First-principles data

According to HSE06, LiBi2NbO6 [R3] (R3 order with 40% unlike pairs) (remark: doubtful: it includes the strain energy of another functional's geometry) has a configurational energy relative to the ordered R3 structure containing 71% unlike pairs of 68.03 meV/atom.
At the mBEEF level, rhombohedral SrLa₂SnO₆ [R3] (R3 ordering, 67% unlike pairs) (remark: doubtful: it includes the strain energy of another functional's geometry) shows a configurational energy relative to the ordered R3 structure containing 71% unlike pairs of -4.976 meV/atom.